Computed values

Zn2STe [R3m], -0.5% uniaxial strain along [0001] | GLLB-SC | computed band gap: 0.90 eV [experimental value: unstrained ZnS0.5Te0.5 (alloy): band gap = 2.36 eV]
L10 TiGa [P4/mmm, No. 123] | DFT-LDA | computed band gap: 0.00 eV
rock salt titanium monocarbide [Fm-3m, No. 225], +1.6% biaxial strain in the (001) plane, other dimensions held | GGA-PBEsol | resistivity times mean free path, ρλ (in the basal plane): 24.27 10⁻¹⁶ Ω m² | resistivity times mean free path, ρλ (along c): 25.43 10⁻¹⁶ Ω m² | energy relative to the unstrained cell: 10.08 meV/atom | mean in-plane stress, positive in tension: 9.822 GPa
LiI (lithium iodide) [Fm-3m, No. 225], +1% uniaxial strain along [001] | GW (G₀W₀@PBE) | computed smallest direct gap: 6.209 eV [experimental value: unstrained LiI (Fm-3m): band gap = 6.0 eV]